Calculated properties

The (Y_Al–N_i) defect complex in wurtzite AlN (P6_3mc) (charge -1, atom: Y with 6 N at 2.18 to 2.83 Å, part of the defect) was studied in PBEsol ΔSCF on r2SCAN geometries (remark: such values missed their lab check, which had only other elements), where its Y 3d XPS chemical shift vs. Y on the Al site (q = 0) equals -1.23 eV.